Formula, Symmetry, Method, Remark, Result
monoclinic SnBa2SbAs, P21/m, r²SCAN with spin–orbit coupling, "The undoped crystal's own electrons and holes change the coefficient by 10 μV/K or more up to 10¹⁹ per cm³ at 300 K, up to 10²⁰ at 600 K and up to 10²⁰ at 900 K, and the second set's often at heavier doping and lower temperature too. Those values, of which some even have their sign reversed, hang on the gap, and on giving electrons and holes the same relaxation time. r2SCAN usually makes a gap too narrow. HSE06 gives these bands a gap of 0.28 eV", thermopower of the undoped material at room temperature assuming DOS-proportional scattering -209 μV K⁻¹; thermopower of the undoped material at 600 K assuming DOS-proportional scattering -152 μV K⁻¹; thermopower of the undoped material at 900 K assuming DOS-proportional scattering -126 μV K⁻¹
monoclinic ZnSiAsP, Cc, r²SCAN with spin–orbit coupling, -, thermopower of the undoped material at 900 K assuming DOS-proportional scattering -57 μV K⁻¹
tetragonal Fe4TiSi3, P4/mmm, r²SCAN with spin–orbit coupling, "The undoped crystal's own electrons and holes change the coefficient by 10 μV/K or more up to 10¹⁹ per cm³ at 300 K, up to 10²⁰ at 600 K and up to 10²⁰ at 900 K, and the second set's often at heavier doping and lower temperature too. Those values hang on the gap, and on giving electrons and holes the same relaxation time. HSE06 gives these bands a gap of 1.10 eV", thermopower of the undoped material at room temperature assuming DOS-proportional scattering 199 μV K⁻¹; thermopower of the undoped material at 600 K assuming DOS-proportional scattering 132 μV K⁻¹; thermopower of the undoped material at 900 K assuming DOS-proportional scattering 116 μV K⁻¹
tetragonal InCuGeSe4, I-4, HSE06 with spin–orbit coupling, -, thermopower of the undoped material at 900 K assuming DOS-proportional scattering -909 μV K⁻¹
rocksalt TmP, -, r²SCAN with spin–orbit coupling, "The undoped crystal's own electrons and holes change the coefficient by 10 μV/K or more up to 10²¹ per cm³ at 300 K, up to 10²¹ at 600 K and up to 10²¹ at 900 K, and the second set's often at heavier doping and lower temperature too. Those values, of which some even have their sign reversed, hang on the overlap, and on giving electrons and holes the same relaxation time. r2SCAN can close a real gap. In the DFT code and without spin-orbit coupling, HSE06 gives these bands no gap", thermopower of the undoped material at room temperature assuming DOS-proportional scattering -5 μV K⁻¹; thermopower of the undoped material at 600 K assuming DOS-proportional scattering -10 μV K⁻¹; thermopower of the undoped material at 900 K assuming DOS-proportional scattering -15 μV K⁻¹
cubic InP, F-43m, r²SCAN with spin–orbit coupling, -, thermopower of the undoped material at 600 K assuming DOS-proportional scattering -864 μV K⁻¹; thermopower of the undoped material at 900 K assuming DOS-proportional scattering -563 μV K⁻¹
chalcopyrite ZnSiSb2, -, r²SCAN with spin–orbit coupling, "The undoped crystal's own electrons and holes change the coefficient by 10 μV/K or more up to 10¹⁹ per cm³ at 900 K, and the second set's often at heavier doping and lower temperature too. Those values hang on the gap, and on giving electrons and holes the same relaxation time. r2SCAN usually makes a gap too narrow. HSE06 gives these bands a gap of 1.02 eV", thermopower of the undoped material at 600 K assuming DOS-proportional scattering 337 μV K⁻¹; thermopower of the undoped material at 900 K assuming DOS-proportional scattering 241 μV K⁻¹
AgInTeSe, Cc, HSE06 with spin–orbit coupling, -, thermopower of the undoped material at 600 K assuming DOS-proportional scattering -688 μV K⁻¹; thermopower of the undoped material at 900 K assuming DOS-proportional scattering -455 μV K⁻¹
In2GeTe4, I-4, HSE06 with spin–orbit coupling, -, thermopower of the undoped material at 600 K assuming DOS-proportional scattering -234 μV K⁻¹; thermopower of the undoped material at 900 K assuming DOS-proportional scattering -99 μV K⁻¹
monoclinic InSeF, C2/m, r²SCAN with spin–orbit coupling, -, thermopower of the undoped material at 900 K assuming DOS-proportional scattering -774 μV K⁻¹
triclinic SiAsS, P-1, r²SCAN with spin–orbit coupling, -, thermopower of the undoped material at 900 K assuming DOS-proportional scattering -179 μV K⁻¹
Cd4Te2SeS, I-42m, r²SCAN with spin–orbit coupling, "The undoped crystal's own electrons and holes change the coefficient by 10 μV/K or more up to 10¹⁸ per cm³ at 900 K, and the second set's often at heavier doping and lower temperature too. Those values hang on the gap, and on giving electrons and holes the same relaxation time. r2SCAN usually makes a gap too narrow. HSE06 gives these bands a gap of 1.16 eV", thermopower of the undoped material at 600 K assuming DOS-proportional scattering -660 μV K⁻¹; thermopower of the undoped material at 900 K assuming DOS-proportional scattering -440 μV K⁻¹
orthorhombic AlYC, Cmcm, r²SCAN with spin–orbit coupling, "The undoped crystal's own electrons and holes change the coefficient by 10 μV/K or more up to 10²¹ per cm³ at 300 K, up to 10²¹ at 600 K and up to 10²¹ at 900 K, and the second set's often at heavier doping and lower temperature too. Those values, of which some even have their sign reversed, hang on the overlap, and on giving electrons and holes the same relaxation time. r2SCAN can close a real gap. HSE06 gives these bands no gap", thermopower of the undoped material at room temperature assuming DOS-proportional scattering -1 μV K⁻¹; thermopower of the undoped material at 600 K assuming DOS-proportional scattering 3 μV K⁻¹; thermopower of the undoped material at 900 K assuming DOS-proportional scattering 6 μV K⁻¹
tetragonal V4Ag2CaO12, P4/nbm, r²SCAN with spin–orbit coupling, "The holes are so heavy that they may hop rather than move in bands, which the calculation assumes", thermopower of the undoped material at 900 K assuming DOS-proportional scattering 324 μV K⁻¹